DFT (r2SCAN) run on La2YC6 [C2/m] finished: average Bader volume of La = 20.4 Å³, average Bader volume of Y = 14.1 Å³, average Bader volume of C = 14.9 Å³
DFT (r2SCAN) run on Sc6Ru5Pt [Immm] finished: average Bader volume of Sc = 10.0 Å³, average Bader volume of Ru = 22.5 Å³, average Bader volume of Pt = 24.9 Å³
DFT (r2SCAN) run on Sr2Ga5Sn [Cmcm] finished: average Bader volume of Sr = 19.9 Å³, average Bader volume of Ga = 23.2 Å³, average Bader volume of Sn = 35.7 Å³
r²SCAN+U run on Li4BiNiO6 [C2] finished: average Bader volume of Li = 3.0 Å³, average Bader volume of Bi = 12.1 Å³, average Bader volume of Ni = 7.5 Å³, average Bader volume of O = 13.7 Å³